initially bare TiN(100), after adsorbing 5.6 I per nm², removal of one surface atom as TiI4(g), 0.71 nm² cell | r2SCAN+rVV10 (remark: not checked against measurements; an upper bound) | minimum removal energy over the sites sampled, any ligands coming from the surface: 5.99 eV
perovskite SrZrO3 with 1 Na for Sr and 1 F for O in 8 formula units, lowest arrangement found, stress-free, space group Pm, pseudocubic axes a ≤ b ≤ c | DFT (LDA) (remark: not checked against measurements; includes local shifts around the defects) | mean Zr polar displacement ⟨u_a⟩: 0.027 angstrom | site-averaged Zr polar displacement δ_b: 0.009 angstrom | site-averaged Zr polar displacement δ_c: 0.000 angstrom
the reactant complex of the gas-phase abstraction W((CH3)3CN)2(N(CH3)2)2 + H → W(CH3C(CH2)(CH3)N)((CH3)3CN)(N(CH3)2)2 + H2, doublet | r2SCAN-D4//ωB97X-D3(BJ) (remark: not checked against measurements) | ΔH_298 with respect to the isolated reactants: -57.5 kJ mol⁻¹
bare Ir(111), band of the umbrella of CH3 bonded to C (one mode per cell) at the reacting site before the step Et* + H* → C2H6 (earlier: C2H6 dissociates at a bond to H), 1.0 nm² cell | rev-vdW-DF2 (remark: such values missed their lab check in r2SCAN+rVV10) | band position (harmonic approximation): 1335 cm-1
Ga2O3 in the amorphous state, H on metal at an O vacancy holding one H (charge +1) | LAK on r2SCAN geometries (remark: such values missed their lab check, which had only other elements; a learned potential made the glass; some sites include a lasting rearrangement of the glass) | site-averaged ²H NMR quadrupolar coupling magnitude C_Q (24 sites): 0.077 MHz | magnitude of the ²H NQCC C_Q, lowest of 24 sites: 0.053 MHz | upper end of the range of ²H C_Q magnitudes at 24 sites: 0.098 MHz | spread (1 s.d.) in the absolute value of the nuclear quadrupole coupling constant C_Q of ²H among 24 sites: 0.011 MHz | average absolute quadrupolar coupling constant C_Q of H-2, 8 sites bonded to 1 Ga: 0.082 MHz | average absolute quadrupolar coupling constant C_Q of H-2, 15 sites bonded to 2 Ga: 0.075 MHz
a shorted capacitor of wurtzite AlN (0001) between Ru(0001) electrodes, 8 cation planes thick, hcp Ru strained to fit the film, abrupt single-domain model, with 2/3 N added for each outermost cation at its top interface, polarized toward the top interface | RPBE on r2SCAN+rVV10 geometries (remark: not checked against measurements; includes any change in the interface's reconstruction) | energy change on adding nitrogen to the stoichiometric interface from N2 at 0 K, no correction applied: -0.24 eV per N added
β-Si3N4 (10-10) surface without adsorbates, surface N atom (bonded to 3 Si; 2.0 Å below the adsorbate-free surface's top heavy atom; N-Si 1.72 to 1.75 Å) beside reacted InMe3 (split into CH3In (on N) and 2 × CH3 (on Si)), surface coverage 0.76 nm⁻² | PBEsol ΔSCF on r2SCAN+rVV10 geometries (remark: its lab check passed, but had no case like this; other products may be lower) | N 1s binding energy (referenced to the vacuum level of the adsorbate-free surface, calibrated to one measured line): 402.91 eV | N 1s relative binding energy (substrate line set to zero): -0.75 eV
a 4-atom Rh cluster on θ-TaN(0001), with a full layer of NH in the places of the next N, lowest form found, unreacted with the surface | DFT-PBEsol (remark: the same calculation in r2SCAN+rVV10 missed its lab check; rests on an intact structure that is metastable against reacting with the surface; an idealized termination) | energy to split into supported clusters of 2 and 2 atoms: 2.72 eV